DFT results

rhombohedral KNaB2O4 in R3 | DFT-r2SCAN (remark: without LO-TO splitting) | highest phonon wavenumber at q = 0 (without LO–TO splitting): 1559 1/cm
cubic PdSn4 in Im-3m | DFT-r2SCAN | mass density: 7.33 g/cm^3 | E_hull (compound itself excluded from the hull): 246 meV atom⁻¹ | energy of cohesion: 3.39 eV/atom | N(EF): 0.56 per eV per atom
cubic perovskite LiSrF3 | DFT-r2SCAN | formation energy: -3.8 eV/atom
Ti2NbN3 in P-3m1 | DFT-r2SCAN | mass density: 6.45 g/cm^3 | E_hull (compound itself excluded from the hull): 70 meV atom⁻¹ | energy of cohesion: 6.70 eV/atom | N(EF): 0.45 per eV per atom
cubic Ge3N4 in I-43d | DFT-PBEsol | mass density: 5.76 g/cm^3; vs experiment: Ge3N4 (hexagonal): density 5.25 g/cm³ (powder, 298 K)
orthorhombic KSr2TaO5 in Immm | DFT-HSE06 | calculated band-gap energy: 4.9 eV
claudetite I (As2O3) | DFT-HSE06 | calculated minimum direct band gap: 5.27 eV; vs experiment: band gap 4.0 eV (monoclinic)
C15 CaAl2 in Fd-3m | DFT-r2SCAN | room-temperature resistivity: 10 micro-ohm cm
trigonal CaBe2Sb2 in P-3m1 | DFT-r2SCAN | net magnetization: 0.0 μB per atom
monoclinic Hf7O10F8 in P2/m | DFT-HSE06 | net magnetization: 0.0 μB per atom
WOBr3 in P21/c | r2SCAN, of the electrons alone, at long wavelengths | n: 2.331 | double refraction: 0.412
orthorhombic BiO(IO3) in Pca21 | r2SCAN+D4 | mass density: 7.47 g/cm^3 | E_hull (compound itself excluded from the hull): -41 meV atom⁻¹